Computed values

## InGaZnO₄ with an amorphous structure, O atom (bonded to 1 In, 1 Ga and 1 Zn; to 1 In, 1 Ga and 2 Zn without the defect; 1.86 Å from the defect) at interstitial H (charge -1; as a hydroxyl; nearest metals Ga at 2.2 Å, Zn at 2.4 Å, Ga at 2.4 Å, In at 2.9 Å and Ga at 3.0 Å)
HSE06 on r2SCAN geometries results
remark: such values missed their lab check; a learned potential made the glass; metals trap two of the electrons, and in HSE06 such forms are almost never as stable as charge +1; includes a lasting rearrangement of the glass
quadrupole coupling C_Q of ¹⁷O: 4.60 MHz